DFT results

| formula | space group | system | theory | remark | theoretical energy gap [eV] | expt. |
|---|---|---|---|---|---|---|
| Sb3Se4 | P63/m, No. 176 | - | SG4 | - | 0.0 | - |
| ordered CdS0.2Se0.2Te0.6 | Cm, No. 8 | (001)-plane biaxial strain: +1.5% | r2SCAN | - | 0.8 | - |
| CoHf4Zr | P4/mmm, No. 123 | - | SCAN+rVV10 | - | 0.0 | - |
| BiO2 | I41/amd, No. 141 | - | rSCAN | - | 0.0 | BiO2 (monoclinic, C2/c): optical gap = 2.0 eV (powder, UV-Vis diffuse reflectance) |
| Cs2Mg2KTlTe4 | Cm | +3% shear strain between [100] and [010] | revPBE0 | - | 3.1 | - |
| BaVO3 | P-3m1 | - | HSE06 | - | 0.0 | - |
| CrB-type MnB | - | (001)-plane biaxial strain: +1% | HSE06 | - | 0.0 | unstrained MnB (Pnma): band gap = 0 eV (a metal, no gap) |
| 1T-PtS2 | P-3m1, No. 164 | +6.75% shear deformation between [11-20] and [0001] | TASK | - | 0.9 | unstrained PtS2 (P-3m1): band gap = 0.95 eV (layer-type structure) |
| NiSeO3 | Pnma, No. 62 | (001)-plane biaxial strain: -1.5% | r2SCAN+rVV10 | not the ground state | 2.3 | - |
| Zr2Ba2S5 | P4/mmm, No. 123 | - | HSE12s | - | 0.0 | - |
| CsSbN2 | Fd-3m, No. 227 | under an applied pressure of 2 GPa | GW (G0W0 from HSE06) | - | 2.3 | - |
| TaO | I-4m2, No. 119 | - | HISS | - | 0.0 | - |
| wurtzite-kesterite ZnCu2SiS4 | - | -0.5% axial strain in the [100] direction | revPBE0 | - | 3.9 | unstrained ZnCu2SiS4 (β): optical gap = 3.2 eV (powder, approximate, absorption edge of α/β mixture, diffuse reflectance) |
| Sn7S2Se2Te3 | C2/m, No. 12 | -3% axial strain in the [100] direction | PBEsol | - | 0.0 | - |
| HoNaO2 | R-3m, No. 166 | - | r2SCAN50 | - | 9.0 | - |
| Sc3ZrN4 | Pm-3m, No. 221 | - | PBEsol | - | 0.0 | - |
| Cd2HgSSe2 | Cm, No. 8 | - | optB86b-vdW | doubtful: the gap is so narrow that the bands may be crossed or inverted | 0.0 | - |
| Rh2Al2WNb | Imm2, No. 44 | keeping the NbWRu2Rh2 lattice | HSE06 | - | 0.0 | - |
| PtCoAs | F-43m, No. 216 | keeping the CoNiAs lattice | HSE06 | - | 0.0 | - |
| CdCs2F4 | I4/mmm, No. 139 | keeping the Cs2MnF4 lattice | PBEsol | - | 3.9 | - |
| CdRb2CsF5 | Immm, No. 71 | (100)-plane biaxial strain: -1.5% | HSE06 | - | 6.3 | - |
| ScBiGa2O6 | P-3 | - | HSE06 | - | 3.7 | - |
| ordered Sn0.5625Si0.4375 | P3m1, No. 156 | under an applied pressure of 4 GPa | HSEsol | - | 0.0 | - |
| In2Ga3P4As | Cm | - | GW (G0W0 from r2SCAN) | - | 1.7 | - |